Computed values

crystal; space group; theory; volume [Å3/atom]
CaZrSb; I4/mmm; r2SCAN; 26.9
ZnIn2SiAs4; I-4; HSE06; 24.8